Computed values

clean Mo(110) + 1.2 N/nm², recoil ejection of Mo from the surface, kick along the outward normal to Mo, 10 Mo-Mo and 1 Mo-N bonds to the surface, 1.10 Å below the highest atom, 0.84 nm² cell at 0 K, one trajectory at 9.643 eV recoil
functional: r²SCAN molecular dynamics
greatest force pulling the Mo back: 2.70 eV/Å
rise of the Mo at the greatest force: 2.62 Å
angle of its flight from the normal (as the Mo comes clear): 46 degrees
kinetic energy of its lateral motion (as the Mo comes clear): 0.38 eV
kinetic energy of the slab (as the Mo comes clear): 0.94 eV
largest displacement in the slab (as the Mo comes clear): 0.34 Å